Simulation summary

Calculations on C replacing N (C_N) in wurtzite GaN with DD-RSH-CAM yield a nearest-neighbor C-Ga distance (charge state +1) of 2.00 Å, a C dopant offset from the lattice site at q = +1 of 0.07 Å, a nearest-neighbor C-Ga distance (charge state 0) of 1.97 Å, a C dopant offset from the lattice site at q = 0 of 0.06 Å, a nearest-neighbor C-Ga distance (charge state -1) of 1.93 Å and a C dopant offset from the lattice site at q = -1 of 0.00 Å.